Formula  Symmetry  Method  Volume [Å³/atom]
ordered In0.75Ga0.25N  P-43m  PET-OMAD-S (machine-learned potential)  14.4